First-principles data

According to LDA, neutral V(La) (site 1 of 7) in monoclinic La7RuPdTe2 (Cm, #8) (33-atom cell, chemical potentials of the pure elements) has a formation energy of 1.92 eV.
At the LDA level, a neutral Te-on-Ge antisite in Ge2As2Te5 (P-3m1) (36-atom cell, from the pure elements) (remark: doubtful: it includes the strain energy of another functional's geometry) shows a formation energy of 0.67 eV.
At the PBEsol level, a neutral H interstitial in Ti2C (Fd-3m) (24-atom cell, C-rich) shows a formation energy of -1.15 eV.
At the LDA level, neutral V(Ge) (next to 4 Ge) in monoclinic ordered Ge0.4Si0.6 (Cm, #8) (supercell of 30 atoms, under silicon-rich conditions) (remark: doubtful: it includes the strain energy of another functional's geometry) shows a formation energy of 3.19 eV.
At the r²SCAN level, neutral P(B) (next to 5 B and 1 P) in rhombohedral B6P (R-3m, #166) (supercell of 28 atoms, under phosphorus-rich conditions) shows a formation energy of 5.07 eV.
According to LDA, neutral Se(i) in triclinic Sb4SSeTe4 (P1, #1) (30-atom cell, chemical potentials of the pure elements) (remark: doubtful: it includes the strain energy of another functional's geometry) has a formation energy of 1.27 eV.
At the PBEsol level, a neutral C interstitial in Hf4ZrN5 (R-3m) (30-atom cell, from the pure elements) shows a formation energy of 4.62 eV.
According to PET-OMAD-S (machine-learned potential), neutral V(Pb) (site 2 of 2) in orthorhombic Pb3Se2Te (Immm, #71) (30-atom cell, chemical potentials of the pure elements) has a formation energy of 1.50 eV.
At the MACE-MPA-0 (machine-learned potential) level, neutral V(N) (site 1 of 5) in rhombohedral ordered In0.2Al0.8N (R3m, #160) (40-atom cell, chemical potentials of the pure elements) shows a formation energy of 0.89 eV.
At the PET-MAD-S 1.6 (machine-learned potential) level, a neutral Ge-on-Te antisite (3-fold site) in GeBi2Te4 (R-3m) (28-atom cell, from the pure elements) (remark: doubtful: it includes the strain energy of another functional's geometry) shows a formation energy of 1.54 eV.
At the r²SCAN level, neutral V(Ru) in pyrite-type RuTe2 (supercell of 24 atoms, under tellurium-rich conditions) shows a formation energy of 1.35 eV.
At the PET-OMat-S+D3(BJ) (machine-learned potential) level, neutral V(Zn) in tetragonal BaZnAsF (P4/nmm, #129) (32-atom cell, chemical potentials of the pure elements) shows a formation energy of 1.88 eV.
According to LDA, a neutral Mo vacancy in beta-MoB (Cmcm) (28-atom cell, Mo-rich) (remark: doubtful: it includes the strain energy of another functional's geometry) has a formation energy of 2.72 eV.
According to PBEsol, neutral V(W) in alpha-WO3 (P4/nmm, #129) (supercell of 32 atoms, under tungsten-rich conditions) (remark: doubtful: it includes the strain energy of another functional's geometry) has a formation energy of 17.33 eV.
At the SevenNet-l3i5 (machine-learned potential) level, a neutral C-on-Si antisite (site 3 of 4) in TaSi4C5 (P3m1) (40-atom cell, from the pure elements) shows a formation energy of 4.41 eV.
At the vdW-DF-cx level, neutral V(Zn) in rhombohedral Cd3ZnSSe3 (R3m, #160) (32-atom cell, chemical potentials of the pure elements) (remark: doubtful: it includes the strain energy of another functional's geometry) shows a formation energy of 3.61 eV.